Formula	Symmetry	System	Method	Remark	Result
baddeleyite (O₂Zr)	-	Nb(Zr)–La(Zr) complex, charge -1, spin 1/2, about C1 symmetry, nucleus: Nb with 7 O at 1.98 to 2.29 Å, part of the defect and with the most spin	HSE06 hybrid DFT	not checked against measurements	⁹³Nb quadrupole coupling constant e²Qq/h -115 MHz; asymmetry parameter of the electric-field-gradient (EFG) tensor 0.79
monoclinic HfO₂	P2₁/c	Vac(O)–Nb(Hf) complex, charge 0, spin 1/2, on the O site with 4 Hf at a mean 2.20 Å, about C1 symmetry, nucleus: Nb with 6 O at 2.04 to 2.24 Å, part of the defect and with the most spin	r2SCAN on HSE06 geometries	not checked against measurements	⁹³Nb quadrupole coupling constant e²Qq/h -83.3 MHz